| Compound | Symmetry | System | experiment | Method | Remark | Result |
|---|---|---|---|---|---|---|
| InAlO$_3$ | R32 | - | - | vdW-DF-cx | - | calculated smallest direct gap 2.499 eV |
| tetragonal BaTiO3 | P4mm | +5.4% shear strain between [110] and [001] | unstrained BaTiO3 (perovskite, P4mm): band gap 3.3 eV (approximate) | rev-vdW-DF2 | doubtful: the cells may differ in a second way, such as a distortion that only some of them made, so their differences needn't come from the stated change | calculated band gap 2.13 eV |
| W$_3$Ge$_2$Si$_4$ | Cm | ε$_{biax}$ = +2.25% in the (001) plane | - | GGA-PBEsol | - | density of states within about 0.2 eV of the Fermi level 0.173 states/eV per atom |
| PtNi5 | Pmmm | -1% uniaxial strain along [001] | - | MEAM (force field) | - | energy relative to the unstrained cell 0.818 meV/atom; uniaxial stress, positive in tension -2.290 GPa |